Crystal, Space group, Case, Functional, Remark, Result
CdHgZn4Te6, P3m1, -, HSE06 hybrid DFT, -, lowest zone-center optical phonon frequency (negative if imaginary) 20.38 1/cm
Mg2ZnN2, I4/mmm, -, rev-vdW-DF2, -, computed smallest valence-to-conduction band gap at the same k-point 0.513 eV
Nb6Pt3CuNi2, C2/m, -, HSE06 hybrid DFT, -, DOS within ~0.4 eV of E_F 0.497 states/eV per atom; ω_max(Γ) of the simulation cell 274.0 1/cm
aluminum niobate, Pnc2, +0.8% uniaxial strain along [100], SevenNet-0 (machine-learned potential), without LO-TO splitting, top zone-centre optical mode 826 1/cm
KAuSe2, P4/mbm, -3% biaxial strain in the (100) plane, DFT (PBEsol), doubtful, average high-frequency dielectric constant 8.102; zero-frequency electronic refractive index (directional average) 2.846
Ag2SeI4, I4/m, on the lattice of Ag2TeI4, r2SCAN meta-GGA, -, "mean nearest-neighbour (NN) spacing 2.847 Å; ⟨d_NN⟩ (Se site, 4-fold coordination) 2.838 Å"
Na2MoBr6, R-3, -, PBEsol+SOC, -, magnetic moment per atom 0.22 μB/atom
Zr3AlC, Pm-3m, -, DFT (PBEsol), -, ħω_p (directional average) 3.447 eV; (ρλ)_avg over directions 18.33 10⁻¹⁶ Ω m²; Voigt-Reuss-Hill Poisson ratio ν_VRH 0.254; longitudinal sound speed in the polycrystalline material 6.702 km s⁻¹; transverse elastic wave velocity in the polycrystal 3.849 km s⁻¹; θ_D from elastic constants 485.6 K
KSrMg4, F-43m, -, DFT-LDA, -, average volume per atom 29.9 Å^3/atom
TlGeSbI6, P312, -, PET-OMat-S (machine-learned potential), without LO-TO splitting, top zone-centre optical mode 147 1/cm
HfV2S4Se2, P-3m1, -, rVV10, -, magnetic moment per atom 0.23 μB/atom
V2Rh3, Immm, at 4 GPa, DFT (PBEsol), -, lowest zone-center optical phonon frequency (negative if imaginary) 96.70 1/cm